First-principles data

Compound; Space group; System; Functional; Remark; Result
trigonal yttrium oxyfluoride; -; Li in an interstitial position (Liᵢ); DD-RSH-CAM; "the carriers may be the host's own; a lower state may be missing; a further charge may be stable; this method missed its lab check"; stable dopant charge state q (the only one) 1 e
a-SiO₂ (4.1 OH/nm²); -; gain peak (mostly the O-H stretch of OH bonded to Hf) in the infrared difference spectrum (after less before, reacting groups only, field normal to the surface, 20 cm-1 line width) of the step (O)2HfCl2* + H2O → (O)2HfCl(OH)* + HCl (earlier: HfCl4 binds at O-H and loses Cl as HCl, then the grafted group loses Cl as HCl to another O-H), 1.5 nm² cell; r²SCAN+rVV10; "such values missed their lab check in r2SCAN+rVV10; one small patch, and a learned potential made the glass; the product may have lower forms"; harmonic vibrational frequency 3880 cm^-1
non-crystalline HfO₂ on top of a single WSe₂ monolayer; -; "W atom (bonded to 1 H at 1.88 Å and 5 Se at 2.49 to 2.53 Å; bonded to the added H; 3.1 Å into the monolayer WSe2 from the other interface) at a Se vacancy with added 2 H (charge -1; spin moment 1 μB; 2.0 Å into the monolayer WSe2 from the interface) in a stack"; r²SCAN ΔSCF on HSE06+D3(BJ) geometries; "atoms' shifts narrowly missed their lab check; one small model of the interface; the mean of any spin-split line"; W 4f CLS referenced to the mean line inside the monolayer WSe₂ without the defect -0.54 eV
AlH2(iPr-amd) adsorbed on Al-terminated NiAl(100); -; iPr-amd: N,N'-diisopropylacetamidinate; rev-vdW-DF2; some starts fell apart, so it may be short-lived; "d(Al–N) in the adsorbate 2.02 Å; longest Al-H bond length in the adsorbate 1.79 Å"
β-Ga2O3; C2/m; Be on Ga's site next to C on O's site, charge 0, spin 1/2, on the Ga site with 4 O at a mean 1.84 Å and the O site with 3 Ga at a mean 1.87 Å, about C1 symmetry, nucleus: O with 1 C at 1.47 Å and 3 Ga at 1.99 to 2.23 Å, 1.47 Å from the atom with the most spin; HSE; this charge is never the stable one; p-orbital spin population in the atom's PAW sphere 0.028 electrons
cubic GaP (gallium phosphide); F-43m; nickel on the gallium sublattice at the P-core 90° Shockley partial dislocation, Burgers vector 1/6⟨112⟩, line along ⟨110⟩, glide plane (111), core structure: glide set, with the double-period reconstruction, one defect per 15.4 Å of line; HSE06 on r²SCAN geometries; "the same calculation in r2SCAN missed its lab check in Si; includes the potential of a charged line, which depends on the cell"; "defect–dislocation interaction energy, attraction counted as positive, Fermi energy 0.52 eV above the valence band edge 0.77 eV; defect–dislocation interaction energy, attraction counted as positive, Fermi energy 1.48 eV above the valence band edge 1.42 eV"
Ti diffusion along the Σ11 (113)[1-10] symmetric tilt grain boundary in bcc Mo; -; -; GGA-PBEsol; the same calculation in r2SCAN missed its lab check; "substitutional Ti energy relative to the most stable Ti site there 0.00 eV; interstitial or interstitialcy Ti defect energy, with the most stable Ti state there as zero 1.33 eV"
alpha-calcium fluoride; -; Nb dopant on a Ca site (Nb_Ca); r²SCAN; -; "net atomic charge of Nb from Bader analysis, defect charge state +3 3.21 e; net atomic charge of Nb from Bader analysis, defect charge state +2 2.76 e; net atomic charge of Nb from Bader analysis, defect charge state +1 2.24 e; net atomic charge of Nb from Bader analysis, defect charge state 0 1.65 e; net atomic charge of Nb from Bader analysis, defect charge state -1 1.09 e"
diamond(111), with one H on each top C atom, after replacing 9.1 H per nm² by F; -; 0.88 nm² cell; HSE06//r²SCAN+rVV10; r2SCAN+rVV10 missed its lab check on level shifts; modification-induced vacuum level shift, measured against the potential deep inside the slab 2.76 eV
a-InGaO (In:Ga = 1:1); -; Ga atom (bonded to 5 O at 1.86 to 2.08 Å), defect-free, quenched sample 8; r²SCAN; "such values missed their lab check; a learned potential made the glass"; "⁷¹Ga QCC (C_Q) -19.8 MHz; ηQ 0.71"
S on Si's site with added H near the interface of SiO2 on Si(001) (model 3); -; 3.7 Å into the Si from interface 1; HSE; one site in one model; total spin magnetization in charge state +1 0.00 μ_B
reaction Al(N(CH3)2)(hfac)* → Al(N(CH3)2)* + hfac* on Al/Cu-terminated η2-CuAl(001) (axes b < c < a); -; hfac: hexafluoroacetylacetonate; harmonic transition-state theory on RPBE//rev-vdW-DF2; the barrier may be too low, as DFT didn't follow the whole path; "log10 k_fwd (s⁻¹) at 200 °C -1.4; log10 k_fwd (s⁻¹) at 300 °C 1.3; log10 k_fwd (s⁻¹) at 400 °C 3.1; common logarithm of the rate constant of the back reaction in s⁻¹ per site, at 300 °C and unit coverages 5.5"
gaseous TeH(vinyl); -; name: hydrido(vinyl)tellurium; binary-encounter-Bethe (BEB) theory on Hartree-Fock orbitals with an ωB97M-V threshold; this method missed its lab check; maximum of the total ionization cross section σ_ion(E) for electron collisions 10.5 Å²
substitutional sodium on an niobium site in a-Ni₆₀Nb₄₀; -; mean over sites; r²SCAN; "not checked against measurements; a learned potential made the glass; only 1 site gave a value; sites were chosen for an easy hop of the host's atom"; "solute–vacancy binding energy for an adjacent Nb vacancy (positive = attraction) -0.06 eV; Em (hop into adjacent Nb vacancy) 0.19 eV"
Si-substituted cubic BN (F-43m) ([Si] = 1.3×10²¹ cm⁻³, 1.56% of N sites); -; periodic array of neutral dopants, at the undoped r2SCAN lattice, site symmetry 3m, no spin-orbit coupling; TASK on r²SCAN geometries; "not checked against measurements; another form is close in energy, and other methods may prefer it"; "band velocity ratio to the undoped crystal, valence band, unfolded from the dopant superlattice, at the one-hole-per-dopant level 0.82; unfolded VB spectral weight retention at the one-hole-per-dopant level 81 %; share of the band on Si in the valence band at the level that one hole per dopant would reach 0.9 %; valence-band character on the replaced host atom in the undoped crystal at the one-hole-per-dopant Fermi level 1.3 %"
surface reaction HfCl₄* + SiH₃* → HfCl₃* + SiH₃Cl* on an Si-terminated (210) slab of HfSi (axes b < c < a); -; -; harmonic transition-state theory on r²SCAN+rVV10//rev-vdW-DF2; the same calculation in rev-vdW-DF2 missed its lab check on barriers; "log10 of the forward rate constant in s⁻¹ at 200 °C, per site at unit coverages 2.0; log10 of the forward rate constant in s⁻¹ at 300 °C, per site at unit coverages 3.9; log10 of the forward rate constant in s⁻¹ at 400 °C, per site at unit coverages 5.2; common logarithm of the rate constant of the back reaction in s⁻¹ per site, at 300 °C and unit coverages 8.0"
wurtzite AlN; P63mc; Ti on Al's site next to interstitial H, net spin 0 μB at charge 0 and 1 μB at charge -1; HISS; "from an extrapolated curve; such barriers missed their lab check, and real ones can be far lower"; height of the crossing point above the initial-state minimum in the configuration coordinate diagram, electron capture at q = 0 0.66 eV
second transition state in the aqueous cleavage of the W-O bond of WO2(OH)-OWO2OH (a cluster model of WO3) by NH2OH (by its O); -; "3 further explicit waters, etchant at 1 mol/L, a path on which the metal first binds the new group; at this point: W-O breaks"; B3LYP-D4/C-PCM; -; "W(central)–O(leaving) bond length 3.298 Å; imaginary frequency magnitude 35 cm^-1"
beta-silicon nitride; -; Al-Ti pair (Al_Si–Ti_Si), charge 0, spin 1/2, about C1 symmetry, nucleus: Si with 4 N at 1.72 to 1.77 Å, 1.77 Å from the atom with the most spin, the lower in isotropic coupling's size of 2 such; r²SCAN on HSE06 geometries; -; net unpaired spin inside the atomic Voronoi polyhedron -0.001 electrons
a-InZnO (In:Zn = 1:2); -; "O atom (of a hydroxyl; neighbours Zn at 1.89 Å (which has 4 O), Zn at 1.94 Å (4 O), Zn at 2.05 Å (4 O); H at 1.060 Å; 1.06 Å from the defect) at interstitial H (charge +1; as a hydroxyl; nearest metals Zn at 2.4 Å, Zn at 2.4 Å, Zn at 2.5 Å, Zn at 2.6 Å and In at 2.6 Å), 1 eV broadening, energy scale calibrated to ZnO's measured peak"; r²SCAN with half a core hole; "not checked against measurements; a learned potential made the glass"; "O K-edge XAS peak cross-section (1st of 3 peaks) 1.20 Mb; cross section at the 2nd of 3 maxima in the O K-edge NEXAFS 1.26 Mb; O K-edge absorption cross section at the 3rd of 3 peaks 0.64 Mb"
the reaction SiHCl3* → SiCl3* + H* on Si-terminated CoSi2(111) precovered with 1.8 PF3 per nm²; -; 1.12 nm² cell; harmonic transition-state theory on RPBE//rev-vdW-DF2; "DFT didn't follow the whole path; may be too fast, as any rise to the separated fragments isn't counted"; decadic logarithm of the reactive sticking coefficient at 300 °C in the absence of blocking by the layer -12.9
antipolar orthorhombic (Pbca) HfO2 with La on 12.5% of the cation sites and compensating vacancies on 3.12% of the O sites, with the dopants filling adjacent cation planes in turn, normal to the polar phase's c axis; -; stress-free, Hf28La4O62 cell; HSE06 on r²SCAN+rVV10 geometries; "not checked against measurements; the polar phase is strongly distorted"; energy referenced to the polar Pca21 structure -13.9 meV per formula unit
zircon-type hafnium silicate; -; La dopant on a Hf site (La_Hf), charge 0, spin 1/2, about C1 symmetry, nucleus: Si with 4 O at 1.61 to 1.66 Å, 2.85 Å from the atom with the most spin; HSE; the defect's images may have set the spin's place; "net unpaired spin inside the atomic Voronoi polyhedron -0.004 electrons; s-orbital spin population in the atom's PAW sphere -0.001 electrons; p-orbital spin population in the atom's PAW sphere -0.003 electrons"
hafnium-doped Zn₂SnO₄ (P₄₁₂₂) (Hf on 3.12% of Zn sites, 7.7 × 10²⁰ Hf atoms per cm³); -; periodic array of neutral dopants, site beside 6 O, at the undoped r2SCAN lattice, no spin-orbit coupling; r²SCAN; the same calculation in HSE06 missed its lab check; "Drude effective mass in the c direction of the dopant-free host with the same number of electrons in rigid bands 0.465 m₀; optical effective mass normal to c of the undoped host at the same electron density in the rigid-band approximation 0.474 m₀"